According to PBEsol, Y3Pt2AuZn3 (P-62m) has a lowest optical phonon at the zone centre (negative if imaginary) of 76.38 cm⁻¹. According to r2SCAN, a neutral Se vacancy in RbPt2Se3 (R-3m) (24-atom cell) has a mean outward shift of the defect site's first shell of neighbours of -0.152 Å and a largest shift of a host atom of 0.474 Å. At the vdW-DF3-opt1 level, As substituting for S in Ag2In2STe3 (C2) (1 in 4) shows a theoretical gap between filled and empty levels of 0.000 eV. According to r2SCAN, Pt incorporated on the Cu sublattice (Pt_{Cu}) in B2 PdCu (Pm-3m, no. 221) (1 in every 16 substituted) has a substitution energy of 0.54 eV.